Computed values

1. Si27C18O45H54 model of porous organosilicate glass (SiCOH) with two methyls for every three silicon atoms, reaction Si-CH3 + HCl → Si-Cl + CH4 of one molecule with one Si-CH3 bond, at a typical Si–C linkage of 1.83 Å, target Si bonded to 3 O and 1 C, leaving C to 3 H and 1 Si, with Si–C–X angles of 110°, 110° and 112°: transition-state theory on r2SCAN+rVV10 (remark: not checked against measurements; the glass is a bond-switching model; no tunnelling or back reaction) base-10 logarithm of the ZPE-inclusive rate prefactor in s⁻¹ at 900 °C 12.2
2. a-SiC:H (42 at.% H, Si40C44H60), reaction Si-Si + HF → Si-F + H-Si of one molecule with one Si-Si bond, one representative bond, r = 2.21 Å, attacked atom Si (neighbors H ×1, C ×2, Si ×1), leaving atom Si (neighbors C ×3, Si ×1, angles to the bond 88°/100°/115°): transition-state theory on r2SCAN+rVV10 (remark: not checked against measurements; the glass is a bond-switching model; other bonds change too; the attacked bond doesn't fully break; no tunnelling or back reaction) base-10 logarithm of the ZPE-inclusive rate prefactor in s⁻¹ at 25 °C 14.0, log10 of the first-order rate constant in s⁻¹ at 400 °C for a molecule adjacent to the bond -1.8, log10 of the reaction rate per bond in s⁻¹ at 400 °C, in equilibrium with the gas at 1 bar -5.7, base-10 logarithm of the ZPE-inclusive rate prefactor in s⁻¹ at 400 °C 13.1, log10 of the first-order rate constant in s⁻¹ at 900 °C for a molecule adjacent to the bond 4.3, log10 of the reaction rate per bond in s⁻¹ at 900 °C, in equilibrium with the gas at 1 bar -0.8
3. a-SiCN:H with 39 at.% H (modeled as Si36N22C28H54), reaction Si-H + CH3OH → Si-OCH3 + H2 of one molecule with one Si-H bond, at one 1.49 Å bond picked for a low product, with the attacked Si bonded to 1 H, 1 N and 2 C, and the leaving H to 1 Si: transition-state theory on r2SCAN+rVV10 (remark: not checked against measurements; the glass is a bond-switching model; no tunnelling or back reaction) base-10 logarithm of the ZPE-inclusive rate prefactor in s⁻¹ at 25 °C 13.9, log10 of the first-order rate constant in s⁻¹ at 400 °C for a molecule adjacent to the bond -0.1, log10 of the reaction rate per bond in s⁻¹ at 400 °C, in equilibrium with the gas at 1 bar -3.7, base-10 logarithm of the ZPE-inclusive rate prefactor in s⁻¹ at 400 °C 12.9, log10 of the first-order rate constant in s⁻¹ at 900 °C for a molecule adjacent to the bond 5.1, log10 of the reaction rate per bond in s⁻¹ at 900 °C, in equilibrium with the gas at 1 bar 0.2